| Crystal | System | Theory | Remark | min. Sn-Br bond distance [Å] | d_max(Sn–Br) [Å] | Distance from Sn to the nearest surface O atom [Å] | Maximum bond length r_max(Sn–O_surf) [Å] | Perpendicular height above the outermost heavy atom of the adsorbate-free substrate [Å] |
|---|---|---|---|---|---|---|---|---|
| ZnO(0001) (wurtzite, hydroxylated, 5.6 bridging OH/nm²) | Sn atom (in Br3Sn; bonded to 3 Br, and to 2 O of the surface) of the adsorbed product of the step O-H* + SnBr4 → O-SnBr3* + HBr, coverage 0.92 per nm² | r2SCAN+rVV10 | the slab has an unscreened polarization field; the product may have lower forms | 2.46 | 2.80 | 1.90 | 2.00 | 1.5 |